Computed values

With rev-vdW-DF2, we obtain for the band of the Ge-H stretch of GeH bonded to B and two Ge (one mode per cell) at the reacting site after the step BH3(g) → BH2* + H* (at the two atoms of one dimer (bare Ge and bare Ge)) on clean Ge(001)-2×1 (2.6 nm² cell) (remark: not checked against measurements; other bonds also changed, which the equation doesn't show; the product may have lower forms) an infrared band strength per cell for out-of-plane polarisation of 13 km/mol.

With rev-vdW-DF2, we obtain for the band of the antisymmetric Mo-Cl stretch of Cl bonded to Mo (one mode per cell) at the reacting site before the step O-MoCl4* + N2H4 → O-MoCl3(NHNH2)* + HCl (earlier: MoCl5 binds at O-H and loses Cl as HCl) on Q³ α-cristobalite SiO2(101) surface (4.9 SiOH nm⁻²) (in-plane cell area of 1.6 nm²) (remark: not checked against measurements) an infrared band strength per cell for out-of-plane polarisation of 1.1 km/mol.

Calculations on the band of the antisymmetric N-H stretch of weakly hydrogen-bonded NH2 bonded to Si (3 modes per cell) at the reacting site before the step N-H* + RuCp2 → N-Ru(C5H5)* + CpH on β-Si3N4(0001) with NH2 and NH coverages of 6.0 and 6.0 nm⁻² (in-plane cell area of 1.5 nm²) with rev-vdW-DF2 (remark: not checked against measurements) yield an infrared band strength per cell for out-of-plane polarisation of 11 km/mol.

Calculations on the band of the antisymmetric C-H stretch of CH3 bonded to Mo and Si (2 modes per cell) at the reacting site after the step SiMe3(NMe2) → SiMe3* + NMe2* on bare Mo(110) (1.1 nm² cell) with rev-vdW-DF2 (remark: not checked against measurements; the product may have lower forms) yield an infrared band strength per cell for out-of-plane polarisation of 0.0 km/mol.

With r²SCAN+rVV10, we obtain for the band of the bend of GeH bonded to three Si (mixed with the bend of SiH bonded to four Si; 2 modes per cell) at the reacting site before the step H* + H* → H2(g) (at an adatom and the nearest rest atom (Si-H and Ge-H)) on otherwise clean Si(111)-2×2 with adatoms (in-plane cell area of 1.5 nm²) (remark: not checked against measurements) an infrared band strength per cell for out-of-plane polarisation of 0.0 km/mol.

Calculations on the band of the Ru-C stretch of C bonded to O and Ru (2 modes per cell) at the reacting site after the step W(CO)5* → W(CO)4* + CO* (earlier: W(CO)6 dissociates at its bond to CO) on pristine Ru(0001) (in-plane cell area of 1.0 nm²) with DFT (PBEsol) (remark: not checked against measurements; the product may have lower forms) yield an infrared band strength per cell for out-of-plane polarisation of 0.9 km/mol.

With DFT (PBEsol), we obtain for the band of the Ga-O stretch of O bonded to Ga and W (mixed with the W-O stretch of O bonded to Ga and W; one mode per cell) at the reacting site after the step O-WF5* + H2O → O-WF4(OH)* + HF (earlier: WF6 binds at O-H and loses F as HF) on amorphous InGaZnO4 with 6.9 OH per nm² (1.2 nm² cell) (remark: not checked against measurements; one small patch, and a learned potential made the glass; the product may have lower forms; less sure, as it couples to atoms that were held) an infrared band strength per cell for out-of-plane polarisation of 12 km/mol.

Calculations on the band of the O-H stretch of OH bonded to three Hf (one mode per cell) at the reacting site before the step O-H* + O-HfCl3* → (O)2HfCl2* + HCl (earlier: HfCl4 binds at O-H and loses Cl as HCl; one surface proton had also moved) on hydroxylated monoclinic HfO2(001), with 7.6 bridging OH per nm² (1.1 nm² cell) with DFT (PBEsol) (remark: not checked against measurements) yield an infrared band strength per cell for out-of-plane polarisation of 0.1 km/mol.

Calculations on the band of the N-H stretch of weakly hydrogen-bonded NH bonded to three Ga (6 modes per cell) on GaN(10-10), with one NH2 on each top Ga and one H on each top N (1.0 nm² cell) with r²SCAN+rVV10 (remark: not checked against measurements) yield an infrared band strength per cell for out-of-plane polarisation of 58 km/mol.

Calculations on the band of the umbrella of CH3 bonded to Si (2 modes per cell) at the reacting site after the step SiMe2(NMe2)2 → SiMe2(NMe2)* + NMe2* on α-Al2O3(0001) surface without adsorbates (in-plane cell area of 1.4 nm²) with rev-vdW-DF2 (remark: not checked against measurements; other bonds also changed, which the equation doesn't show; the product may have lower forms) yield an infrared band strength per cell for out-of-plane polarisation of 10 km/mol.

With DFT (PBEsol), we obtain for the band of the twist of SiH2 bonded to two Si (mixed with the wag of SiH2 bonded to two Si; rock of SiH3 bonded to Si; one mode per cell) at the reacting site after the step Si2H6(g) → Si2H5* + H* (at the two atoms of one dimer (bare Si and bare Si)) on clean (001) surface of Si0.5Ge0.5, 2×1-reconstructed (in-plane cell area of 2.5 nm²) (remark: not checked against measurements; the product may have lower forms; rough, from few k-points) an IR band intensity per simulation cell (sum over both field directions parallel to the surface) of 590 km/mol.